* amorphous SiO2 surface with an OH density of 4.1 nm⁻², reaction O-H* + BuCN → O-(BuCN·H)* (BuCN = pentanenitrile), 1.45 nm² supercell, gas pressure 10 Pa: transition-state theory on HSE06-D3(BJ)//r²SCAN+rVV10 (remark: r2SCAN+rVV10 missed its lab check on sticking probabilities; a lower path may exist; one patch of a glass that a learned potential made; the product can fall back, so it assumes a further step that takes 1 s; the slab has a lower form) log10(net TOF / s⁻¹) at 150 °C, without competing reactions -10.8, log10(net TOF / s⁻¹) at 250 °C, without competing reactions -10.8, log10(net TOF / s⁻¹) at 350 °C, without competing reactions -11.4, log10(net TOF / s⁻¹) at 450 °C, without competing reactions -11.9
* the gas-phase reaction Al(OtBu)3 + NH3 → Al(NH2)(OtBu)2 + tBuOH: ωB97M(2)//PBE0-D3(BJ) (remark: not checked against measurements; the saddle lies below the separated products; the reactants first form a complex; the barrier from the reactants' complex may be much higher) ΔH^‡ at 298 K for one step, referenced to isolated reactants -30.3 kJ/mol
* CCCHO(ads) → CHCC(ads) + O(ads) on the Cu(111) surface: RPBE//rev-vdW-DF2 (remark: not checked against measurements) ΔE_rxn (species adsorbed separately) 1.04 eV
* dissociative electron attachment to gas-phase Si(O)H yielding SiH⁻ + O: CCSD(T)//ωB97X-D3(BJ) (remark: not checked against measurements) thermochemical threshold E_th(0 K) 4.72 eV
* non-crystalline InGaZnO4, O atom (bonded to 1 In, 1 Ga and 2 Zn; 2.91 Å from the defect) at an O vacancy (charge 0; the missing O was bonded to 2 In, 1 Ga and 1 Zn; nearest metals In at 2.0 Å, In at 2.1 Å, Ga at 2.4 Å, Zn at 2.4 Å and In at 3.2 Å): HSE06 on r²SCAN geometries (remark: such values missed their lab check; a learned potential made the glass; the sign means little, as η is near 1) NQCC C_Q for ¹⁷O -1.54 MHz
* beta-Si3N4, Y_Si center, net spin moment: 1 μB for charge 0, 0 μB for charge -1: DFT-r2SCAN (remark: such energies were too low in their lab check) vertical photoluminescence energy for electron capture at charge 0 4.18 eV, E_opt (vertical), hole photoionization to the valence band from charge 0 0.81 eV
* tetragonal (P42/nmc) Hf0.5Zr0.5O2 with Ba on 9.38% of the cation sites and compensating vacancies on 4.69% of the O sites, stress-free, one quasi-random Zr15Hf14Ba3O61 cell: r²SCAN+rVV10 (remark: this method missed its lab check; the tetragonal cell is distorted, and is tetragonal only on average) one third of the trace of the static dielectric tensor at fixed strain 29.6, lowest eigenvalue of the clamped static dielectric tensor 25.8, second-largest principal static permittivity at constant strain 30.3, maximum principal static dielectric constant, strain-clamped 32.7
* crystalline SiGe (F-43m) containing 6.25 P_Si impurities per hundred Si sites (1.5×10²¹ cm⁻³), ordered alloy, periodic dopants in charge state q = 0, undoped lattice parameters from r2SCAN, w/o SOC: HSE06 on r²SCAN geometries (remark: this method missed its lab check; the sampled k-points may miss some valleys) Fermi energy E_F above the valence-band maximum (VBM) 1.418 eV, electron Drude effective mass 0.386 mₑ, unscreened free-carrier plasma energy 2.29 eV
* magnesium-doped Hf0.5Zr0.5O2 in the polar Pca2_1 phase, Mg on 3.12% of cation sites with compensating V_O on 1.56% of O sites, zero stress, single Zr16Hf15MgO63 SQS, homogeneous polarization switching via the tetragonal phase: DFT (LDA) (remark: the same calculation in r2SCAN+rVV10 missed its lab check; real films switch at far lower fields) intrinsic E_c from the steepest slope of the path (forward) 10.7 MV/cm, intrinsic coercive field for backward switching, from the steepest slope of the energy path 9.8 MV/cm
* Si(100) (2×1) reconstructed surface with every dimer atom capped by one H, reaction MoO2Br2 → MoOBr2(H)* + O* (in which its Mo-O bond parts, with what it took from the surface in brackets), 1.18 nm² supercell, gas pressure 10 Pa: transition-state theory on HSE06-D3(BJ)//r²SCAN+rVV10 (remark: r2SCAN+rVV10 missed its lab check on sticking probabilities) log10(net TOF / s⁻¹) at 150 °C, without competing reactions -4.8, log10(net TOF / s⁻¹) at 250 °C, without competing reactions -4.1, log10(net TOF / s⁻¹) at 350 °C, without competing reactions -3.6, log10(net TOF / s⁻¹) at 450 °C, without competing reactions -3.3
* monoclinic Ga2O3, Cl_O center, threefold-coordinated O site with two octahedral Ga neighbors, +1 charge state, free-carrier scattering neglected, defect concentration 1 × 10²⁰ cm⁻³: HSE06 (partly with r²SCAN force constants) + T-matrix and Boltzmann transport (remark: the same calculation in r2SCAN missed its lab check on dopants that give free carriers; the defect's scattering is probably a little low) average phonon-defect relaxation rate 1/τ at 1.5 THz, force-constant change only 1.1 ns⁻¹, average phonon-defect relaxation rate 1/τ at 2 THz, force-constant change only 5.4 ns⁻¹, average phonon-defect relaxation rate 1/τ at 3 THz, force-constant change only 31 ns⁻¹, average phonon-defect relaxation rate 1/τ at 4 THz, force-constant change only 62 ns⁻¹, average phonon-defect relaxation rate 1/τ at 6 THz, force-constant change only 66 ns⁻¹
* gaseous ZnEtI, name: ethyliodozinc: binary-encounter-Bethe (BEB) theory on Hartree-Fock orbitals with an ωB97M-V threshold (remark: not checked against measurements) rate coefficient for ionization by electron impact (Maxwell–Boltzmann distribution, k_BT_e = 2 eV) 6.7e-16 m³/s, rate coefficient for ionization by electron impact (Maxwell–Boltzmann distribution, k_BT_e = 3 eV) 4.6e-15 m³/s, rate coefficient for ionization by electron impact (Maxwell–Boltzmann distribution, k_BT_e = 5 eV) 2.5e-14 m³/s, rate coefficient for ionization by electron impact (Maxwell–Boltzmann distribution, k_BT_e = 10 eV) 1.1e-13 m³/s
* the Σ5 (430)/(100)[001] asymmetric tilt grain boundary in bcc W: DFT-r2SCAN (remark: not checked against measurements) W_sep referenced to bulk-cut surfaces after relaxation 5.36 J m-2, W_sep (perfect crystal, cleaved on the boundary planes) 8.19 J m-2
* trigonal Te [P3121], interstitial W: DD-RSH-CAM (remark: a lower state may be missing; a charge may not be stable; a further charge may be stable; this method missed its lab check) q_max (stable charge states) 3 e
* HfO2 [P2_1/c, #14], (001) cleavage, baddeleyite structure, axes a < b < c, β = 100°, cut between atomic planes 0.21 Å apart, with O outermost on both sides, reconstructed in a cell of 5.11 × 10.36 Å: PBEsol on rescaled r²SCAN geometries (remark: not checked against measurements) relaxed work of separation W_sep for the lowest-energy structure found with r2SCAN (both surfaces combined) 3.20 J m-2
* reaction H2O* + O* → 2 OH* on Ru(0001) precovered with 11.8 O per nm², supercell area of 1.02 nm²: harmonic transition-state theory on r²SCAN+rVV10//rev-vdW-DF2 (remark: the same calculation in rev-vdW-DF2 missed its lab check on clean surfaces' barriers; the layer rearranges into a higher form than its reference, and a lower one may exist) log10 of the forward rate coefficient in s⁻¹ per surface site at 200 °C, for unit coverages of the reactants 6.1, log10 of the forward rate coefficient in s⁻¹ per surface site at 300 °C, for unit coverages of the reactants 7.2, log10 of the forward rate coefficient in s⁻¹ per surface site at 400 °C, for unit coverages of the reactants 8.0
* gas-phase dissociation Sn(OH)(dmap)⁻ (rearranged) → Sn(dmap)⁻ (rearranged) + OH, dmap: 1-dimethylamino-2-propoxo: ωB97M-V//ωB97X-D3(BJ) (remark: not checked against measurements; the ion is at best metastable; a dipole-bound anion wouldn't show in this basis) E_diss at 0 K 3.87 eV
* T-phase (P42/nmc) Hf0.5Zr0.5O2 (112) film with 16 layers of metal ions and vacuum on both sides, indices based on a 3.6 × 3.6 × 5.2 Å unit cell, layered Hf/Zr ordering, bare surfaces: one-shot HSE06 on r²SCAN+rVV10 orbitals and geometries (remark: not checked against measurements) energy of the parent bulk crystal relative to the bulk monoclinic (P21/c) phase 125.9 meV per cation
* a-InGaO (In:Ga = 3:1), O atom (neighbours In at 2.07 Å (which has 6 O), In at 2.23 Å (6 O), In at 2.34 Å (6 O), In at 2.60 Å (6 O)), melt-quench model no. 2, without defects, 1 eV smearing, energy calibration from the experimental ZnO peak position: r²SCAN with half a core hole (remark: such values missed their lab check; a learned potential made the glass) O K-edge onset energy (σ = 0.25 Mb) 530.57 eV, O K-edge absorption centroid position in the 528–548 eV window 537.82 eV, X-ray absorption peak energy E_p (O K edge, 1st of 2 peaks) 532.6 eV, hν at the 2nd of 2 O K-edge absorption maxima 538.2 eV
* interstitial fluorine just below the Ni/Si-terminated (111) surface of NiSi, axes b < a < c, 1.3 F atoms/nm², most stable site up to 2.15 Å deep: rev-vdW-DF2 (remark: a host atom moved far off its site; metastable, as a structure with a displaced host atom lies lower) F vib. freq. (fixed host, min. of 3 modes) 178 cm^-1, ν_mid(F) (middle of 3 modes, fixed host) 208 cm^-1, ν_max(F) (highest of 3 modes, fixed host) 306 cm^-1
* the gas-phase dissociation GaMe(NMe3) → GaMe + NMe3: B2GP-PLYP-D3(BJ)//ωB97X-D3(BJ) (remark: not checked against measurements) dissociation energy at 0 K 0.52 eV
* Ba-substituted m-phase Hf0.5Zr0.5O2 (P21/c) with a Ba cation fraction of 6.25% and a compensating O-vacancy fraction of 3.12%, +2% biaxial strain relative to the polar phase's (001) plane, lowest-energy orientation for this phase, one Hf15Zr15Ba2O62 SQS cell: DFT-r2SCAN (remark: not checked against measurements) smallest pseudocubic lattice constant 5.152 Å, b_pc (a_pc ≤ b_pc ≤ c_pc) 5.167 Å, pseudocubic long-axis length 5.419 Å
* amorphous mixed oxide of indium, gallium and zinc in the atomic proportions 4:2:3, O atom (bonded to 3 In and 1 Ga at 2.01 to 2.36 Å), pristine, quenched model 4: r²SCAN with semicore states (remark: such values missed their lab check; a learned potential made the glass) NQCC C_Q for ¹⁷O 3.13 MHz
* the reaction RhH(PF3)* → RhH* + PF3* on Al/Rh-terminated RhAl(110): rev-vdW-DF2 (remark: this method puts whole depositions too far uphill) ΔE_rxn (species adsorbed separately) 0.29 eV
* amorphous MoO3 with 4.1 OH/nm² (model of the native oxide on Mo), reaction O-H* + Mo(NtBu)2(NMe2)2 → O-Mo(NtBu)2(NMe2)* + HNMe2 (Mo(NtBu)2(NMe2)2 = bis(tert-butylimido)bis(dimethylamido)molybdenum), 1.46 nm² supercell, gas pressure 10 Pa: transition-state theory on r²SCAN+rVV10 (remark: not checked against measurements; an upper limit; one patch of a glass that a learned potential made) E_a for desorption of the gaseous product (Arrhenius, 250 °C) 0.67 eV, log₁₀ of the Arrhenius prefactor for desorption of the gaseous reaction product, in s⁻¹, at 250 °C 17.3, log10 of the desorption rate constant of the gaseous product in s⁻¹ at 250 °C 10.9
* the gas-phase dissociative ionization e⁻ + nPrCOOH → CH3CH2CH2CO⁺ + OH + 2 e⁻, parent molecule: butyric acid: ωB97M-V//ωB97X-D3(BJ) thermochemical threshold E_th(0 K) 11.25 eV
* SiF3CH3/Ir(111): r²SCAN+rVV10//rev-vdW-DF2 (remark: the same calculation in rev-vdW-DF2 missed its lab check) adsorbate binding energy (negative = attractive) -0.43 eV, formation energy referenced to gas-phase CH4, SiH4, HF and H2 -4.54 eV
* the gas-phase dissociative electron attachment e⁻ + SnCl3(OtBu) → SnCl3 + OtBu⁻: r²SCAN-D4//ωB97X-D3(BJ) (remark: not checked against measurements) thermochemical threshold E_th(0 K) 1.23 eV
* dissociative electron attachment to gas-phase TeO3 yielding TeO2⁻ + O: B2GP-PLYP-D3(BJ)//ωB97X-D3(BJ) (remark: not checked against measurements) thermochemical threshold E_th(0 K) -0.39 eV
* the aqueous conversion of [In(C6H5O7)(OH)(H2O)2]⁻ (distorted octahedral, singlet, ligand bound by 1 alcohol OH and 2 carboxyl O, protonated at coordinated alcohol O) to [In(C6H5O7)(OH)(H2O)]⁻ (trigonal bipyramidal, singlet, ligand bound by 1 alcohol O and 2 carboxyl O, protonated at carboxyl O), balanced by liquid water; ligand, in any protonation state: citrate: PBE0-D3(BJ)/SMD//B3LYP-D4 with no outer waters (remark: not checked against measurements) standard free energy change ΔG° at 25 °C 10.3 kJ/mol
* reaction Mo(N(CH3)2)2(NH)* → Mo(N(CH3)2)2* + NH* on Mo/N-terminated β-Mo2N(001): r²SCAN+rVV10//rev-vdW-DF2 (remark: the same calculation in rev-vdW-DF2 missed its lab check) barrier height from the adsorbed reactant to the transition state 1.31 eV
* interstitial H in a stack of orthorhombic Hf0.5Zr0.5O2 between W(001) electrodes with 6.0 more O per nm², at a depth of 3.1 Å into the electrode from interface 2, 7.5×10¹³ cm⁻²: LAK (remark: one site in one model; not checked against measurements) defect formation energy for electrons exchanged with the electrode Fermi level, with respect to H2 molecules 0.84 eV